Calculated properties

| Compound | Space group | System | Functional | V/N [Å³ per atom] |
|---|---|---|---|---|
| hafnium zirconate (HfZrO₄) | No. 7 | -2.4% biaxial strain in the (001) plane | PET-OMAD-S (machine-learned potential) | 10.7 |
| ZnCd3S4 | Amm2 | Ima2 order | DFT (PBE) | 24.5 |